At the PW91 level, InGaAlSb3 [P3m1] (+1.5% uniaxial strain along [1-100]) shows a strain energy per atom of 1.409 meV/atom and a stress along the uniaxial loading direction (positive for tension) of 0.956 GPa.

According to PBEsol, Y3Sc2GaN6 (yttrium scandium gallium nitride) [P3m1] (+1.6% biaxial strain in the (11-20) plane) has a strain energy per atom of 6.874 meV/atom and a half-trace of the in-plane stress tensor (compression negative) of 5.187 GPa.

According to PBEsol, GeSi2O6 [C222] (+0.5% uniaxial strain along [010]) has a strain energy per atom of 0.037 meV/atom and a stress along the uniaxial loading direction (positive for tension) of 0.413 GPa.

At the PET-OMat-S (machine-learned potential) level, Bi2RuFeO6 (bismuth ruthenium iron oxide) [R3] (-1% biaxial strain in the (0001) plane) shows a strain energy per atom of 1.792 meV/atom and a half-trace of the in-plane stress tensor (compression negative) of -2.145 GPa.

At the PBEsol level, MgAg6Cl8 (magnesium silver chloride) [Fm-3m] (-0.8% biaxial strain in the (110) plane) shows a strain energy per atom of 0.366 meV/atom and a half-trace of the in-plane stress tensor (compression negative) of -0.333 GPa.

At the SevenNet-l3i5 (machine-learned potential) level, Sr2RuSnO6 [C2/m] (+4.5% shear strain between [010] and [001]) shows a strain energy per atom of 3.127 meV/atom and a shear component of the stress tensor of 1.748 GPa.

According to optB88-vdW, ZrPtS4 (zirconium platinum sulfide) [C2/m] (-1.5% biaxial strain in the (100) plane) has a strain energy per atom of 4.257 meV/atom and a half-trace of the in-plane stress tensor (compression negative) of -2.208 GPa.

At the PET-OMat-S (machine-learned potential) level, RuNiAl2 [P4/mmm] (-1.5% uniaxial strain along [100], other dimensions held) shows a strain energy per atom of 2.515 meV/atom and a stress along the uniaxial loading direction (positive for tension) of -4.197 GPa.

According to MACE-MPA-0 (machine-learned potential), GdGa2AlO6 (gadolinium gallium aluminum oxide) [R3] (-1.5% uniaxial strain along [0001]) has a strain energy per atom of 1.528 meV/atom and a stress along the uniaxial loading direction (positive for tension) of -3.064 GPa.

At the r2SCAN+D3(BJ) level, InGaS3 (indium gallium sulfide) [R-3] (+0.75% uniaxial strain along [0001]) shows a strain energy per atom of 0.418 meV/atom and a stress along the uniaxial loading direction (positive for tension) of 0.899 GPa.

According to revPBE, NdRh3C (neodymium rhodium carbide) [Pm-3m] (-0.75% biaxial strain in the (001) plane) has a strain energy per atom of 1.405 meV/atom and a half-trace of the in-plane stress tensor (compression negative) of -1.987 GPa.

At the rigid-ion Morse (force field) level, Li2SiO3 [Cmc21] (-0.8% biaxial strain in the (100) plane) shows a strain energy per atom of 0.598 meV/atom and a half-trace of the in-plane stress tensor (compression negative) of -1.201 GPa.

According to PBE, Hf2Ta3C5 (hafnium tantalum carbide) [C2/m] (-2% uniaxial strain along [010]) (remark: doubtful) has a strain energy per atom of 10.30 meV/atom.

At the SevenNet-l3i5 (machine-learned potential) level, a freestanding sheet of MoS2 (molybdenum sulfide) (+1.5% uniaxial strain in its plane, at right angles to a shortest lattice vector) shows a strain energy per atom of 1.851 meV/atom and a uniaxial stress (tension positive) of 1.345 N/m.

At the PBE+D3(BJ) level, HfCl4 (hafnium chloride) [P2/c] (+1.5% biaxial strain in the (001) plane) shows a strain energy per atom of 0.304 meV/atom and a half-trace of the in-plane stress tensor (compression negative) of 0.262 GPa.

At the AM05 level, Sc3Al2N5 (scandium aluminum nitride) [R-3m] (-1.5% biaxial strain in the (0001) plane) shows a strain energy per atom of 8.227 meV/atom and a half-trace of the in-plane stress tensor (compression negative) of -8.689 GPa.